Computed values

Q: What does harmonic transition-state theory on optB88-vdW//rev-vdW-DF2 give for CH3N(C)CH2C(CH)O* dissociation into CH3N(C)CH2CO* and CH* on Ni(111) (remark: the same calculation in rev-vdW-DF2 missed its lab check on barriers)?
A: The log10 of the forward rate constant in s⁻¹ at 200 °C is 6.3, the log10 of the forward rate constant in s⁻¹ at 300 °C is 7.6, the log10 of the forward rate constant in s⁻¹ at 400 °C is 8.5 and the log₁₀(k_−1/s⁻¹), reverse step, per site with θ = 1 for each reacting adsorbate, T = 300 °C is 6.7.

Q: What does harmonic transition-state theory on rev-vdW-DF2 give for the reaction Ru(dmbd)(CO)3* → Ru(CO)3* + dmbd* on Ru(10-11) (dmbd: 2,3-dimethylbutadiene) (remark: this method missed its lab check on barriers; it probably has a faster way to split; only an estimate, as no saddle converged)?
A: The log10 of the forward rate constant in s⁻¹ at 200 °C is 8.5, the log10 of the forward rate constant in s⁻¹ at 300 °C is 9.6, the log10 of the forward rate constant in s⁻¹ at 400 °C is 10.4 and the log10 of the reaction probability per incident gas molecule at 300 °C is 0.0.

Task: estimate the harmonic transition-state theory on r2SCAN+rVV10//rev-vdW-DF2 result for the reaction Co(CH3C(O)CHC(CH2)O)(acac)2* → Co(acac)2* + CH3C(O)CHC(CH2)O* on Al/Co-terminated CoAl(110) (acac: acetylacetonate) (remark: the same calculation in rev-vdW-DF2 missed its lab check on barriers; close to its periodic image, so may depend on the cell's size; the energy of spin polarization is rev-vdW-DF2's; may be too high, as its change with spin is borrowed; no saddle was found on the path; the slab's lower magnetic state isn't used).
Answer: log10 of the forward rate constant in s⁻¹ at 200 °C 10.7, log10 of the forward rate constant in s⁻¹ at 300 °C 11.3 and log10 of the forward rate constant in s⁻¹ at 400 °C 11.8

Task: estimate the harmonic transition-state theory on rev-vdW-DF2 result for the elementary step HCOOH* → HCO* + OH* on Mo(110) at an F precoverage of 10.7 nm⁻² (lateral cell area: 1.12 nm²) (remark: this method missed its lab check on clean surfaces' barriers; the layer rearranges into a higher form than its reference, and a lower one may exist; the layer has a lower arrangement that the search missed; the barrier may be too high, as the path starts above the reactants' lowest state).
Answer: log10 of the forward rate constant in s⁻¹ at 200 °C 7.9, log10 of the forward rate constant in s⁻¹ at 300 °C 8.8, log10 of the forward rate constant in s⁻¹ at 400 °C 9.4 and log₁₀(k_−1/s⁻¹), reverse step, per site with θ = 1 for each reacting adsorbate, T = 300 °C -5.2

Q: What does harmonic transition-state theory on r2SCAN+rVV10//rev-vdW-DF2 give for the elementary step NO* → N* + O* on C49-TiSi2(021) with Si termination (cell axes a < c < b) (remark: the same calculation in rev-vdW-DF2 missed its lab check on barriers; the surface itself rearranges)?
A: The log10 of the forward rate constant in s⁻¹ at 200 °C is 12.2, the log10 of the forward rate constant in s⁻¹ at 300 °C is 12.4, the log10 of the forward rate constant in s⁻¹ at 400 °C is 12.5 and the log₁₀(k_−1/s⁻¹), reverse step, per site with θ = 1 for each reacting adsorbate, T = 300 °C is -18.3.

Task: estimate the harmonic transition-state theory on optB88-vdW//rev-vdW-DF2 result for the ring cleavage of cyclo[BBB]* to give BBB* on the (211) facet of Rh (remark: the same calculation in rev-vdW-DF2 missed its lab check on barriers; the saddle has no imaginary mode on a rigid slab; the barrier may be too low, as DFT didn't follow the whole path).
Answer: log10 of the forward rate constant in s⁻¹ at 200 °C 12.6, log10 of the forward rate constant in s⁻¹ at 300 °C 12.7 and log10 of the forward rate constant in s⁻¹ at 400 °C 12.8

Q: What does harmonic transition-state theory on r2SCAN+rVV10//rev-vdW-DF2 give for the reaction CNH* → NH* + C* on Ni/Si-terminated NiSi(010) (axes b < a < c) (remark: the same calculation in rev-vdW-DF2 missed its lab check on barriers)?
A: The log10 of the forward rate constant in s⁻¹ at 200 °C is 1.4, the log10 of the forward rate constant in s⁻¹ at 300 °C is 3.5, the log10 of the forward rate constant in s⁻¹ at 400 °C is 4.9 and the log₁₀(k_−1/s⁻¹), reverse step, per site with θ = 1 for each reacting adsorbate, T = 300 °C is -4.8.

Task: estimate the harmonic transition-state theory on rev-vdW-DF2 result for the reaction SiN* → N* + Si* on Si-terminated TaSi2(10-12) (remark: this method missed its lab check on barriers).
Answer: log10 of the forward rate constant in s⁻¹ at 200 °C 1.7, log10 of the forward rate constant in s⁻¹ at 300 °C 3.6 and log10 of the forward rate constant in s⁻¹ at 400 °C 5.0

Task: estimate the harmonic transition-state theory on optB88-vdW//rev-vdW-DF2 result for COH* → OH* + C* on Ir(211) (remark: the same calculation in rev-vdW-DF2 missed its lab check on barriers).
Answer: log10 of the forward rate constant in s⁻¹ at 200 °C -1.4, log10 of the forward rate constant in s⁻¹ at 300 °C 1.1, log10 of the forward rate constant in s⁻¹ at 400 °C 2.8 and log₁₀(k_−1/s⁻¹), reverse step, per site with θ = 1 for each reacting adsorbate, T = 300 °C 0.5

Task: estimate the harmonic transition-state theory on r2SCAN+rVV10//rev-vdW-DF2 result for the reaction CH3C(N)NCO* → CH3CN* + NCO* on Cu(111) (remark: the same calculation in rev-vdW-DF2 missed its lab check on barriers).
Answer: log10 of the forward rate constant in s⁻¹ at 200 °C 8.1, log10 of the forward rate constant in s⁻¹ at 300 °C 9.0, log10 of the forward rate constant in s⁻¹ at 400 °C 9.7 and log₁₀(k_−1/s⁻¹), reverse step, per site with θ = 1 for each reacting adsorbate, T = 300 °C 5.1